DFT results

Crystal  Space group  Method  K0 [GPa]
ordered PbSnSe1.5Te0.5  Cm  DFT-PBEsol  49